Calculated properties

## m-hafnium dioxide, Tc-for-Hf substitution, charge 0, spin 3/2, about C1 symmetry, nucleus: Hf with 7 O at 2.05 to 2.27 Å, 3.35 Å from the atom with the most spin
DD-PBE0 on HSE06 geometries results
remark: hardly checked against measurements for such a metal; the isotropic part lacks core polarization
¹⁷⁷Hf Fermi contact hyperfine interaction: 6.65 MHz
¹⁷⁷Hf dipolar HFC A_dip (A∥ = A_iso + 2A_dip): 0.36 MHz

## HfZrO4 (Pc), Y on Zr's site next to interstitial H, polar orthorhombic phase, Hf and Zr in alternate (001) planes, charge +1, spin 1/2, about C1 symmetry, nucleus: Hf with 7 O at 2.09 to 2.26 Å, 2.1 Å from the atom with the most spin
PBEsol on HSE06 geometries results
remark: a lower, rearranged state exists; the isotropic part lacks core polarization
¹⁷⁷Hf Fermi contact hyperfine interaction: -13.9 MHz
¹⁷⁷Hf dipolar HFC A_dip (A∥ = A_iso + 2A_dip): -0.32 MHz